At the r2SCAN, static, by perturbation theory level, Sb(BO3)(TeO3) (P31c) shows a powder-averaged static SHG coefficient of 7.43 pm/V and a largest static nonlinear optical coefficient d for parallel polarisations of 9.87 pm/V.
According to r2SCAN, static, by perturbation theory, tetragonal BeHgTe2 (I-42d, no. 122) has a powder-averaged static SHG coefficient of 80.13 pm/V and a largest static nonlinear optical coefficient d for parallel polarisations of 109.47 pm/V.
At the r2SCAN, static, by perturbation theory level, gallosilicate bromide sodalite (Ga3Na4Si3O12Br) shows a powder-averaged static SHG coefficient of 0.68 pm/V and a largest static nonlinear optical coefficient d for parallel polarisations of 0.92 pm/V.
At the r2SCAN, static, by perturbation theory level, monoclinic Zn2BF4As (Cc, no. 9) shows a powder-averaged static SHG coefficient of 3.66 pm/V and a largest static nonlinear optical coefficient d for parallel polarisations of 6.52 pm/V.
At the r2SCAN, static, by perturbation theory level, CH2BN (Pmm2) shows a powder-averaged static SHG coefficient of 4.62 pm/V and a largest static nonlinear optical coefficient d for parallel polarisations of 6.78 pm/V.
At the r2SCAN, static, by perturbation theory level, BiTiVO6 (P21212) shows a powder-averaged static SHG coefficient of 3.35 pm/V and a largest static nonlinear optical coefficient d for parallel polarisations of 4.58 pm/V.
According to r2SCAN, static, by perturbation theory, BiHfVO6 (P21212) has a powder-averaged static SHG coefficient of 5.03 pm/V and a largest static nonlinear optical coefficient d for parallel polarisations of 6.87 pm/V.
At the r2SCAN, static, by perturbation theory level, monoclinic TaAsO6Te (P21, no. 4) shows a powder-averaged static SHG coefficient of 3.21 pm/V and a largest static nonlinear optical coefficient d for parallel polarisations of 5.68 pm/V.
According to r2SCAN, static, by perturbation theory, monoclinic Al2HgTe4 (Pc, no. 7) has a powder-averaged static SHG coefficient of 43.32 pm/V and a largest static nonlinear optical coefficient d for parallel polarisations of 87.78 pm/V.
At the r2SCAN, static, by perturbation theory level, monoclinic V2Ta2SrO11 (Cc, no. 9) shows a powder-averaged static SHG coefficient of 1.93 pm/V and a largest static nonlinear optical coefficient d for parallel polarisations of 3.75 pm/V.
At the r2SCAN, static, by perturbation theory level, monoclinic VBiO4 (C2, no. 5) shows a powder-averaged static SHG coefficient of 6.42 pm/V and a largest static nonlinear optical coefficient d for parallel polarisations of 11.05 pm/V.
At the r2SCAN, static, by perturbation theory level, monoclinic VDy2LiO6 (Pm, no. 6) shows a powder-averaged static SHG coefficient of 5.68 pm/V and a largest static nonlinear optical coefficient d for parallel polarisations of 7.64 pm/V.
According to r2SCAN, static, by perturbation theory, rhombohedral GaLiP2S6 (R3, no. 146) has a powder-averaged static SHG coefficient of 2.58 pm/V and a largest static nonlinear optical coefficient d for parallel polarisations of 3.55 pm/V.
According to r2SCAN, static, by perturbation theory, triclinic ordered Ga2Te1.5Se1.5 (P1, no. 1) has a powder-averaged static SHG coefficient of 69.32 pm/V and a largest static nonlinear optical coefficient d for parallel polarisations of 133.18 pm/V.